Computed values

derived from HSE06, and from the study of self-trapping (r²SCAN, with the carrier's self-interaction removed), with any spin-orbit correction predicts that silver molybdate (space group No. 2) has a calculated band gap, with any spin-orbit shift, less the depth of the self-trapped hole's level of 2.18 eV.